Calculated properties

low-density a-InGaZnO4 (ρ = 5.24 g/cm³), O atom (bonded to 1 Ga and 3 Zn; 3.86 Å from the defect) at interstitial H (charge -1; as H on metal; nearest metals Zn at 1.8 Å, In at 1.9 Å, Zn at 2.7 Å, Ga at 2.7 Å and In at 2.8 Å)
functional: LAK on r2SCAN geometries
remark: such values missed their lab check; a learned potential made the glass; usually not the lowest form at this charge; includes a lasting rearrangement of the glass
C_Q (e²qQ/h) of ¹⁷O: -2.80 MHz

amorphous Ga2O3, O atom (bonded to 4 Ga at 1.90 to 2.01 Å), defect-free, quenched sample 2
functional: HSE06 on r2SCAN geometries
remark: such values missed their lab check; a learned potential made the glass
C_Q (e²qQ/h) of ¹⁷O: -0.75 MHz

amorphous oxide with a metal composition of In:Ga:Zn = 2:1:3, O atom (bonded to 1 In, 1 Ga and 1 Zn at 1.84 to 2.14 Å), pristine, quenched model 1
functional: r2SCAN with semicore states
remark: such values missed their lab check; a learned potential made the glass
C_Q (e²qQ/h) of ¹⁷O: 4.73 MHz

amorphous oxide with a metal composition of In:Ga:Zn = 3:1:2, O atom (bonded to 3 Ga; 2.70 Å from the defect) at an O vacancy holding one H (charge -1; as H on metal; the missing O was bonded to 2 In and 1 Ga; nearest metals Ga at 1.8 Å, In at 2.2 Å, In at 2.4 Å, Ga at 3.4 Å and Zn at 3.5 Å)
functional: LAK on r2SCAN geometries
remark: such values missed their lab check; a learned potential made the glass; it may ionize in a larger cell; metals trap two of the electrons, and in HSE06 such forms are almost never as stable as charge +1
C_Q (e²qQ/h) of ¹⁷O: 5.40 MHz

amorphous In-Ga-Zn oxide (In:Ga:Zn = 2:1:1), O atom (bonded to 1 In and 3 Zn; 2.93 Å from the defect) at an O vacancy (charge 0; the missing O was bonded to 1 In, 1 Ga and 1 Zn; nearest metals Zn at 1.5 Å, Ga at 1.7 Å, In at 2.1 Å, Ga at 2.9 Å and Zn at 3.5 Å)
functional: LAK on r2SCAN geometries
remark: such values missed their lab check; a learned potential made the glass
C_Q (e²qQ/h) of ¹⁷O: -2.01 MHz

amorphous oxide with a metal composition of In:Ga:Zn = 5:1:6, O atom (bonded to 2 In and 1 Zn; 2.47 Å from the defect) at an O vacancy (charge +2; the missing O was bonded to 2 In and 2 Zn; nearest metals In at 2.2 Å, Zn at 2.2 Å, Zn at 2.2 Å, In at 2.3 Å and Zn at 3.6 Å)
functional: LAK on r2SCAN geometries
remark: such values missed their lab check; a learned potential made the glass; includes a lasting rearrangement of the glass
C_Q (e²qQ/h) of ¹⁷O: 5.87 MHz

amorphous oxide with a metal composition of In:Ga:Zn = 4:2:3, O atom (bonded to 2 Ga and 1 Zn; to 2 Ga and 2 Zn without the defect; 2.44 Å from the defect) at an O vacancy holding one H (charge -1; as H on metal; the missing O was bonded to 1 In, 1 Ga and 2 Zn; nearest metals Zn at 1.6 Å, In at 2.0 Å, In at 2.2 Å, Zn at 2.3 Å and Ga at 3.0 Å)
functional: r2SCAN
remark: such values missed their lab check; a learned potential made the glass; it may ionize in a larger cell; metals trap two of the electrons, and in HSE06 such forms are almost never as stable as charge +1
C_Q (e²qQ/h) of ¹⁷O: 4.77 MHz
ηQ: 0.43

amorphous indium zinc oxide with an atomic In:Zn ratio of 5:1, O atom (bonded to 4 In; 2.75 Å from the defect) at interstitial H (charge -1; as H on metal; nearest metals In at 1.8 Å, In at 2.6 Å, In at 2.7 Å, In at 3.0 Å and In at 3.1 Å)
functional: LAK on r2SCAN geometries
remark: such values missed their lab check; a learned potential made the glass; usually not the lowest form at this charge
C_Q (e²qQ/h) of ¹⁷O: 3.49 MHz

amorphous oxide with a metal composition of In:Ga:Zn = 2:2:1, O atom (bonded to 1 In and 2 Ga; 2.78 Å from the defect) at interstitial H (charge -1; as a hydroxyl; nearest metals Zn at 2.5 Å, Ga at 2.5 Å, In at 2.8 Å, Zn at 2.8 Å and In at 3.0 Å)
functional: LAK on r2SCAN geometries
remark: such values missed their lab check; a learned potential made the glass; metals trap two of the electrons, and in HSE06 such forms are almost never as stable as charge +1
C_Q (e²qQ/h) of ¹⁷O: 5.15 MHz

amorphous In-Ga-Zn oxide (In:Ga:Zn = 4:1:1), O atom (bonded to 3 In and 1 Ga; to 2 In and 1 Ga without the defect; 3.10 Å from the defect) at an O vacancy holding one H (charge +1; as H on metal; the missing O was bonded to 4 In; nearest metals In at 2.0 Å, In at 2.1 Å, In at 2.2 Å, In at 2.8 Å and In at 3.7 Å)
functional: HSE06 on r2SCAN geometries
remark: such values missed their lab check; a learned potential made the glass
C_Q (e²qQ/h) of ¹⁷O: 2.84 MHz

amorphous oxide with a metal composition of In:Ga:Zn = 1:3:6, O atom (bonded to 1 Ga and 2 Zn; 2.95 Å from the defect) at an O vacancy (charge 0; the missing O was bonded to 1 Ga and 3 Zn; nearest metals Ga at 1.6 Å, Zn at 1.6 Å, Zn at 1.9 Å, Zn at 2.5 Å and Zn at 3.3 Å)
functional: r2SCAN
remark: such values missed their lab check; a learned potential made the glass
C_Q (e²qQ/h) of ¹⁷O: 3.92 MHz
ηQ: 0.79

amorphous oxide with a metal composition of In:Ga:Zn = 3:2:1, O atom (bonded to 2 In and 2 Ga at 2.04 to 2.20 Å), pristine, quenched model 2
functional: r2SCAN
remark: such values missed their lab check; a learned potential made the glass
C_Q (e²qQ/h) of ¹⁷O: -2.40 MHz
ηQ: 0.69